Simulation summary

When Al2Co2Y (space group No. 139) is calculated with vdW-DF-cx, the volume is 15.7 Å³/atom.

We ran DFT-r2SCAN on SrB2PbSe6 (space group R-3) and found that its volume is 28.1 Å³/atom.

When Li2Na2O2S2Ti (space group No. 12) (P = 4 GPa) is calculated with DFT-r2SCAN, the volume is 13.0 Å³/atom.

When KNp2Te6 (space group No. 71) (under biaxial strain of +1% in the (001) plane) is calculated with DFT-PBEsol, the volume is 32.6 Å³/atom.

We ran PET-MAD-S 1.6+D3(BJ) (machine-learned potential) on LuInCl6 (space group C2/c) and found that its volume is 27.4 Å³/atom.

We ran PET-MAD-S 1.6 (machine-learned potential) on SeSn3Te2 (space group No. 139) (uniaxial [001] strain of +1%) and found that its volume is 31.2 Å³/atom.

We ran DFT-r2SCAN on ordered Mg3Si0.5Ge1.5 (space group No. 74) and found that its volume is 19.5 Å³/atom.

We ran PET-OMAD-S (machine-learned potential) on Ag2Bi2O4Se2Zr (space group No. 139) (under biaxial strain of +0.75% in the (001) plane) and found that its volume is 16.3 Å³/atom.